Simulation summary

We ran rev-vdW-DF2 on rhombohedral GaInRh3S2 (R-3m) and found that its theoretical band gap is 0.00 eV.

We ran r2SCAN on the rhombohedral Sn2Pb3Se5(11-20) surface (R-3m) (t_film = 4.3 Å) and found that its surface energy is 0.18 J m-2.

When a (001) film of SrIrIn2 (about 8 Å thick, with Al for the outermost In) is calculated with rMS-RPBEl, the theoretical band gap is 0.00 eV.

When the tetragonal CaSr4O5(001) surface (I4/m) (t_film = 5.1 Å) is calculated with HSE06, the theoretical smallest valence-to-conduction band gap at the same k-point is 3.323 eV.

When tetragonal Al8Rh7Co (I4/mmm) (close dopant pair) is calculated with HSE06, the density of states N(E) averaged over approximately EF ± 0.4 eV is 0.205 states/eV per atom.

We ran PBEsol+DMFT on tetragonal ZnMn6GeN2 (P4/mmm) and found that its maximum long-time d-shell magnetic moment in the paramagnetic phase is 3.103 μB and its largest instantaneous d-shell magnetic moment is 3.371 μB.

When the tetragonal Ga3ZnCo4(110) surface (P4/mmm) (t_film = 8.0 Å) is calculated with HSE06, the net magnetic moment μ is 0.74 μ_B/atom.

We ran PET-OMat-S (machine-learned potential) on the monoclinic Ga3Co4Hf2(010) surface (C2/m) (t_film = 4.3 Å) and found that its surface energy is 1.41 J m-2.

We ran PBEsol on the CrB-type MnB(100) surface (t_film = 7.3 Å) and found that its net magnetic moment μ is 0.89 μ_B/atom.

When the tetragonal RhMg2(110) surface (I4/mmm) (t_film = 11.2 Å) is calculated with r²SCAN+rVV10, the E_vac − EF is 4.18 eV.

When a neutral Mo-on-Ta antisite defect (Mo_Ta) in cubic RhMoNbTa (F-43m) (32-atom supercell, elemental reference states) is calculated with PBEsol, the defect formation enthalpy ΔHf is 0.91 eV.

When the (11-20) surface of CsLuTe2 (R-3m) (8.8 Å film) is calculated with r2SCAN, the ionization potential (IP) is 4.38 eV.